DFT results

GGA-PBE gives cubic Hg3Bi2 [Pn-3m] (remark: doubtful: it includes the strain energy of another functional's geometry) a formation enthalpy of 0.24 eV per atom. WC gives monoclinic LaLuY2O6 [Pm] (-1% uniaxial strain along [010]) (remark: doubtful) an electron band mass of 0.96 m0. GGA-PBEsol predicts that orthorhombic InGaAsSb [Pmm2] (-0.75% uniaxial strain along [010]) has an average volume per atom of 28.3 A^3/atom. GGA-PBE gives tetragonal Ba2SnTiO6 [P4/mmm] (+4.5% biaxial strain in the (001) plane, other dimensions held) an energy relative to the unstrained structure of 52.20 meV atom⁻¹ and a mean biaxial stress (tension positive) of 12.12 GPa. GGA-PBE gives orthorhombic Mn5Au4Cu [Imma] a unit-cell edge length a of 3.565 Å, a lattice constant b of 4.200 Å and a cell length c of 42.44 Å. MACE-MPA-0+D3(BJ) (machine-learned potential) predicts that SnGeSi2O8 [Pmmm] has a lowest Γ-point phonon frequency excluding acoustic modes (imaginary reported as negative) of 109.8 1/cm. optB88-vdW predicts that orthorhombic Li5Cl4Br [Immm] (+2.4% biaxial strain in the (010) plane, other dimensions held) has a calculated direct band gap of 5.534 eV. PBE+U gives hexagonal GeMn4O7 [P6_3] a magnetic moment of 0.00 μB/atom.